Computed values

| crystal | symmetry | system | theory | remark | eQV_zz/h at the ¹⁷O nucleus [MHz] | local spin population from Voronoi analysis [electrons] |
|---|---|---|---|---|---|---|
| HfO₂ | No. 29 | substitutional Zr on the Hf site (Zr_Hf), charge -1, spin 1/2, about C1 symmetry, nucleus: O with 2 Hf at 2.02 to 2.07 Å and 1 Zr at 2.16 Å, 2.16 Å from the atom with the most spin | r2SCAN on HSE06 geometries | the electron may be partly the host's own | 1.31 | 0.035 |
| sapphire (Al₂O₃) | - | Ca-Zn pair (Ca_Al–Zn_Al), charge -1, spin 1/2, about C1 symmetry, nucleus: O with 4 Al at 1.85 to 1.98 Å, 2.58 Å from the atom with the most spin | r2SCAN on HSE06 geometries | - | 1.96 | 0.036 |